Simulation summary

Calculations on an O atom (of a hydroxyl; neighbours Zn at 1.99 Å (which has 4 O), Ga at 2.05 Å (6 O), Zn at 2.08 Å (5 O); H at 0.969 Å; 0.97 Å from the defect) at interstitial H (charge +1; as a hydroxyl; nearest metals Zn at 2.3 Å, Ga at 2.5 Å, Zn at 2.5 Å, In at 2.7 Å and Ga at 2.9 Å) in amorphous InGaZnO_x (In/Ga/Zn molar ratio 2/1/2) with HSE06 ΔSCF on r²SCAN geometries (remark: a learned potential made the glass; without the cell's charged background, about 0.2 eV higher per unit of positive charge) yield a ΔE_B(O 1s) with respect to the pristine-film O average of 1.37 eV.
With r2SCAN, we obtain for an O atom (bonded to 3 In and 1 Ga; 2.48 Å from the defect) at an O vacancy holding one H (charge -1; as H on metal; the missing O was bonded to 3 In and 1 Ga; nearest metals Ga at 1.9 Å, In at 2.4 Å, In at 2.6 Å, In at 2.7 Å and In at 3.1 Å) in amorphous In-Ga mixed oxide with a molar In-to-Ga ratio of 1:1 (remark: not checked against measurements; a learned potential made the glass; it may ionize in a larger cell; metals trap two of the electrons, and in HSE06 such forms are almost never as stable as charge +1; includes a lasting rearrangement of the glass; without the cell's charged background, about 0.2 eV higher per unit of positive charge; with the core hole its sign may differ) an O 1s XPS binding energy shift (initial-state approximation) referenced to the mean of all O sites in the defect-free film of 0.34 eV and a defect-induced initial-state shift in the O 1s binding energy of the same atom of 0.24 eV.
Calculations on the reaction Zr(acac)3* + F* + Hacac(g) → Zr(acac)4* + HF(g) at a top Zr atom (originally bonded to 6 F) on amorphous ZrF4 (1.39 nm² cell) with RPBE//r²SCAN+rVV10 (remark: not checked against measurements; a state may be metastable; crowded by its periodic images; one site of one small amorphous model) yield a ligand-uptake reaction energy of 1.60 eV.
Calculations on the reaction N-H* + ZnEt2 → N-ZnEt* + C2H6 (first ligand exchange) on aminated monoclinic HfO2(001), with 3.8 bridging NH2 and 3.8 bridging OH per nm² (1.06 nm² cell) with HSE06-D3(BJ)//r²SCAN+rVV10 yield a computed pre-reaction bandgap of the thin slab with surface states included of 5.33 eV, a vacuum-referenced highest occupied level of the unreacted slab of -6.71 eV, an E_LUMO − E_vac of the slab before reaction of -1.38 eV, a computed gap between the highest occupied and lowest unoccupied levels of the thin slab at the transition state (surface states included) of 4.29 eV, a computed electronic gap of the thin slab model with its surface states following the reaction and release of any volatile product of 4.86 eV and a highest occupied level of the slab relative to the vacuum level after the reaction and removal of any gaseous product of -6.52 eV.
Calculations on an O atom (neighbours In at 2.05 Å (which has 5 O), In at 2.08 Å (5 O), In at 2.12 Å (6 O)) in amorphous In-Ga mixed oxide with a molar In-to-Ga ratio of 3:1 (defect-free, quenched sample 5, 1 eV broadening, energy scale calibrated to ZnO's measured peak) with LAK with a full core hole on r²SCAN geometries (remark: not checked against measurements; a learned potential made the glass) yield a X-ray absorption cross-section σ at O K-edge peak 1 of 3 of 0.94 Mb, an O K-edge XAS peak cross-section (peak 2 of 3) of 0.90 Mb and an absolute height of the 3rd of 3 oxygen K-edge absorption peaks of 0.60 Mb.
With ωB97X-D3(BJ), we obtain for the transition state for the gas-phase protolysis reaction ReF₆ + H₂O₂ → Re(OOH)F₅ + HF (doublet path) an imaginary frequency ν‡ (absolute value) of 232 cm^-1, a net Hirshfeld charge on the first reactant moiety of -0.10 e and a fragment spin population of reactant 1 of 0.99.
Calculations on chlorine substituting for oxygen in amorphous InGaZnO₄ generated with a cooling rate of 270 K/ps (at an O site originally bonded to Ga at 1.87 Å, Zn at 2.03 Å, Zn at 2.05 Å, In at 2.26 Å) with r2SCAN (remark: a learned potential made the glass; not checked against measurements; one site in one model; one of its charges may have a lower form; includes a lasting rearrangement of the glass; in a larger cell the conduction band may take its electrons) yield a (+/−) CTL below the CBM of -0.59 eV.
With LAK on r²SCAN geometries, we obtain for an O atom (bonded to 4 Zn; 3.64 Å from the defect) at an O vacancy holding one H (charge +1; as H on metal; the missing O was bonded to 4 Zn; nearest metals Zn at 1.7 Å, Zn at 1.9 Å, Zn at 2.1 Å, Zn at 2.4 Å and Zn at 3.4 Å) in amorphous Ga-Zn mixed oxide with a molar Ga-to-Zn ratio of 1:2 (remark: such values missed their lab check; a learned potential made the glass) a ¹⁷O quadrupolar coupling constant C_Q of 2.26 MHz.